r2SCAN-D4//ωB97X-D3(BJ) predicts that the reactant complex of the gas-phase ligand exchange NbCl5 + SiH(CH3)3 → NbHCl4 + SiCl(CH3)3 (singlet) (remark: not checked against measurements) has an enthalpy at 298 K relative to the separated reactants of -40.8 kJ/mol.
RPBE//rev-vdW-DF2 predicts that AlH(CH3)Cl(ads) → Al(CH3)Cl(ads) + H(ads) on IrAl(110) with mixed Al/Ir termination (remark: this method puts whole depositions too far uphill; a bond is so stretched that an adsorbate may be little more than its pieces) has a reaction energy (each species adsorbed separately) of 0.05 eV.